Simulation summary

DFT (PBEsol) gives Ca2AlBiO6 (P21/c) a Hill-averaged shear modulus GH of 81.19 GPa, a polycrystalline Young's modulus (Hill) of 206.8 GPa, a Poisson's ratio from the Hill-averaged bulk and shear moduli of 0.273, an aggregate compressional wave velocity VP of 6.674 km s⁻¹ and a polycrystalline transverse sound velocity of 3.727 km s⁻¹.

MACE-MPA-0 (machine-learned potential) gives FeCo3B2 (Fmm2, #42) a Hill-averaged shear modulus GH of 131.5 GPa, a polycrystalline Young's modulus (Hill) of 332.6 GPa, a highest Gamma-point phonon wavenumber of the calculated cell of 518.6 1/cm, a Poisson's ratio from the Hill-averaged bulk and shear moduli of 0.265, an aggregate compressional wave velocity VP of 7.138 km s⁻¹ and a polycrystalline transverse sound velocity of 4.039 km s⁻¹.

MACE-MPA-0+D3(BJ) (machine-learned potential) predicts that ordered CdS0.6Se0.2Te0.2 (Imm2, #44) has a Hill-averaged shear modulus GH of 11.77 GPa, a polycrystalline Young's modulus (Hill) of 32.75 GPa, a Poisson's ratio from the Hill-averaged bulk and shear moduli of 0.391, an aggregate compressional wave velocity VP of 3.570 km s⁻¹, a polycrystalline transverse sound velocity of 1.508 km s⁻¹ and a Debye characteristic temperature from elastic data of 167.7 K.

r2SCAN meta-GGA gives BP (P42/mnm) a Hill-averaged shear modulus GH of 133.6 GPa, a polycrystalline Young's modulus (Hill) of 311.9 GPa, an elastic stiffness constant C11 of 328.3 GPa, an elastic stiffness constant C12 of 81.47 GPa, an elastic stiffness constant C13 of 39.82 GPa and an elastic stiffness constant C33 of 430.9 GPa. When BP (F-43m) is measured, the shear modulus is 136 GPa and the Young's modulus is 324 GPa.